Computed values

crystal & symmetry & case & method & remark & result & experimental value \\
\hline
Al2 Si1 Te1 & I-42d, tetragonal & - & r2SCAN+rVV10 & - & shear modulus of elasticity 33 GPa; tensile modulus 83 GPa & - \\
Pd1 Zr1 & Cmcm, orthorhombic & - & DFT-r2SCAN & - & volume 19 Å³/atom & - \\
ilmenite-type LN & - & - & DFT-r2SCAN & - & self-trapped electron level depth 2.10 eV; energy gain on self-trapping of an excess electron 0.84 eV; Nb-site electron polaron level below the conduction band edge 2.10 eV & - \\
magnesium thioindate (MgIn$_{2}$S$_{4}$) & Imma, orthorhombic & - & DFT (LDA) & - & density ρ 4.25 g/cm^3; formation energy with respect to competing phases -5 meV per atom & MgIn2S4 (spinel, Fd-3m): density = 4.132 g/cm³ (X-ray density) \\
Bi2 Se4 Sr1 & R-3m, rhombohedral & - & HSE06+D3 & - & calculated band gap E$_{g}$ 1.1 eV & - \\
F6 Tl1 U1 & Fm-3m, cubic & - & r2SCAN+rVV10 & - & volume 28 Å³/atom & - \\
Ag1 Ca2 Cu2 & Cmmm, orthorhombic & - & DFT-r2SCAN & - & calculated band gap E$_{g}$ 0.0 eV & - \\
WGeAs & C2/m & - & DFT (LDA) & - & total magnetic moment per atom 0.0 Bohr magnetons per atom & - \\
Be1 Ge1 Te4 Tl2 & I-42m, tetragonal & - & DFT-r2SCAN & - & total magnetic moment per atom 0.0 Bohr magnetons per atom & - \\
MAX-phase V$_{2}$GaC & - & interstitial oxygen (O$_\text{i}$) & DFT-r2SCAN & - & E$_{bind}$ (single O interstitial) 1.97 eV; lattice volume expansion due to a single oxygen interstitial 6.6 Å³; change in total cell magnetisation on addition of one oxygen atom 0.00 Bohr magnetons & - \\
Bi1 Ga1 O6 Te1 & P312, trigonal & - & r2SCAN+rVV10 for the defects, against the other code's G0W0 band edges & - & Fermi-level limit for hole doping measured upward from the one-shot GW valence band top 1.14 eV; depth of the n-type pinning level below the G₀W₀ quasiparticle CBM 1.20 eV & - \\
PdIn7Se20 & P1 & - & r2SCAN+rVV10 & - & total magnetic moment per atom 0.0 Bohr magnetons per atom & - \\
Ga2 Ni6 Y3 & Im-3m, cubic & (110) facet & DFT-r2SCAN & - & E$_{ads}$(H) from r2SCAN -1.08 eV; E$_{ads}$(N) from r2SCAN -2.43 eV; hydrogen adsorption energy minus nitrogen adsorption energy with the r2SCAN meta-GGA functional 1.35 eV & - \\
Ti15GeO32 & P-4m2 & - & r2SCANh & - & calculated band gap E$_{g}$ 3.4 eV & - \\
Ca3 Ir1 & Pnma, orthorhombic & (031) facet & DFT-r2SCAN & - & vacuum work function 3.0 eV & - \\
Hf5 N4 Sc1 & C2/m, monoclinic & - & DFT-PBEsol & - & total magnetic moment per atom 0.0 Bohr magnetons per atom & - \\
Cd1 Mg2 Se3 & Cc, monoclinic & bands: hse06, direction: fastest, kelvin: 300, field: 100, length: 50 & ensemble Monte Carlo (on r2SCAN's valleys corrected by HSE06) & - & electron v$_{avg}$ from x = 0 to 50 nm under an applied field of 100 kV/cm 2.17 10⁷ cm/s; electron drift mobility in the field direction from Monte Carlo simulation 390 cm²/Vs & - \\
K2 Te3 Th1 & C2/m, monoclinic & iodine incorporated on the tellurium sublattice (I$_\text{Te}$) & derived from HSE06, and from the study of a defect (r2SCAN, against HSE06's band edges, with one trapped carrier's self-interaction removed) & - & ionized donor formation energy with the Fermi level at the conduction band minimum 1.25 eV & - \\
Y2ZnS4 & Fd-3m & (310) surface & DFT-r2SCAN & - & surface energy σ 0.7 J/m^2 & - \\
silicon monoselenide (SiSe) & Pmma, orthorhombic & - & r2SCAN+rVV10 & - & volume 26 Å³/atom & - \\
NdCoSi2 & Cmcm & (130) surface, no spin & DFT-r2SCAN & - & surface energy σ 1.5 J/m^2 & - \\
MgHg2CdSe4 & I-42m & - & r2SCAN+rVV10 & - & elongation of the equilibrium crystal habit 1; flatness of the Wulff construction 1.523; fraction of the Wulff shape covered by the predominant {hkl} family 38 %; average surface energy γ$_{avg}$ of the Wulff particle 0.38 J/m^2; formation energy of a 5-nanometer particle -0.558 eV atom⁻¹; particle sphericity from the Wulff construction 0.87 & - \\
HfZr2N4 & Cmc21 & (001) surface & DFT-r2SCAN & may be polar & surface energy σ 1.7 J/m^2 & - \\
Hf1 La1 N2 & R-3m, rhombohedral & (10-14) facet & the study of adsorption in HSE06 (starting from r2SCAN's structures) & - & adsorption energy E$_{ads}$ of H at the HSE06 level -0.33 eV; adsorption energy E$_{ads}$ of S at the HSE06 level -1.45 eV; difference in adsorption energies (H minus S) at the HSE06 level 1.12 eV & - \\